Compound & Space group & Theory & Remark & Mixing enthalpy with respect to Immm Rb3Na2I5 and Immm Rb3Cu2I5 [meV per atom] \\
\hline
rubidium sodium copper iodide (Rb3NaCuI5) & Imm2 & r2SCAN+rVV10 & doubtful: the cell and its end members may not have kept one structure & 24.16 \\